Calculated properties

Al2ZnSe4, two-dimensional (2D) nanosheet | DFT-PBE (remark: without LO-TO splitting) | top zone-centre optical mode 457 cm^-1
Ru2CaPbO6 (I-42m), -2% strain applied along the [100] axis | MACE-MPA-0 (machine-learned potential) | average volume per atom 12.3 Å3/atom